Calculated properties

crystal; symmetry; system; theory; remark; defect formation energy [eV]
orthorhombic Mo3ReS6Se2; Pmm2, No. 25; neutral vacant S site (Va_{S}) (next to 2 Mo and 1 Re), 24-atom cell, chemical potentials of the pure elements; r²SCAN; doubtful: it includes the strain energy of another functional's geometry; 1.84
trigonal TiSnPt2Se8; P3m1, No. 156; neutral Ti-on-Pt antisite defect (Ti_{Pt}) (site 1 of 2), 36-atom cell, chemical potentials of the pure elements; r²SCAN; doubtful: it includes the strain energy of another functional's geometry; -1.75
tetragonal La2Pt3InGe4; P-4m2, No. 115; neutral vacant Ge site (Va_{Ge}) (site 3 of 3), 30-atom cell, chemical potentials of the pure elements; r²SCAN; -; 1.10
monoclinic Sr2FeAs2O6; C2/m, No. 12; neutral vacant O site (Va_{O}) (3-fold site), 33-atom cell, chemical potentials of the pure elements; HSE; doubtful: it includes the strain energy of another functional's geometry; 3.45
monoclinic CuGe2P3; Cc, No. 9; neutral vacant P site (Va_{P}) (site 3 of 3), 36-atom cell, chemical potentials of the pure elements; r2SCAN+D3(BJ)+SOC; doubtful: it includes the strain energy of another functional's geometry; 2.21
monoclinic ordered In0.125Al0.875P0.125As0.875; Cm, No. 8; neutral In-on-Al antisite defect (In_{Al}) (site 2 of 5), 32-atom cell, chemical potentials of the pure elements; LDA; doubtful: it includes the strain energy of another functional's geometry; 0.57
monoclinic BeZn6S4Te3; Cm, No. 8; neutral vacant Zn site (Va_{Zn}) (site 2 of 6), 28-atom cell, chemical potentials of the pure elements; r2SCAN+D3(BJ); -; 2.61
tetragonal NbIrCo2; P4/mmm, No. 123; neutral vacant Co site (Va_{Co}), 32-atom cell, chemical potentials of the pure elements; HSE; doubtful: it includes the strain energy of another functional's geometry; 1.85
orthorhombic ordered Rb0.8K0.2I; Immm, No. 71; neutral K self-interstitial (K_{i}), 30-atom cell, chemical potentials of the pure elements; PET-OMat-S (machine-learned potential); -; 0.87
tetragonal Ti2Co3Al; P4/mmm, No. 123; neutral Al-on-Ti antisite defect (Al_{Ti}), 24-atom cell, chemical potentials of the pure elements; GGA-PBEsol; -; -0.63
triclinic Cs2PSe5; P-1, No. 2; neutral vacant Cs site (Va_{Cs}) (8-fold site), 32-atom cell, chemical potentials of the pure elements; PET-OMAD-S (machine-learned potential); -; 3.04
trigonal ordered Ge1.75Si0.25C; P3m1, No. 156; neutral Si-on-Ge antisite defect (Si_{Ge}) (site 3 of 7), 36-atom cell, chemical potentials of the pure elements; BEEF-vdW; doubtful: it includes the strain energy of another functional's geometry; -0.72
tetragonal Cs2NbClI5; I4mm, No. 107; neutral vacant Cl site (Va_{Cl}), 36-atom cell, chemical potentials of the pure elements; MACE-MPA-0 (machine-learned potential); -; 2.17
monoclinic ordered LaP0.8Sb0.2; C2/m, No. 12; neutral vacant P site (Va_{P}) (site 1 of 2), 30-atom cell, chemical potentials of the pure elements; BLYP; doubtful: it includes the strain energy of another functional's geometry; 3.23
triclinic Cd5HgTe6; P1, No. 1; neutral vacant Te site (Va_{Te}) (site 1 of 6), 24-atom cell, chemical potentials of the pure elements; PET-OMat-S (machine-learned potential); -; 2.34
Cs2NaVI6; P-3m1; neutral Ar interstitial, 30-atom cell, from the pure elements; MS-PBEl; doubtful: it includes the strain energy of another functional's geometry; 0.43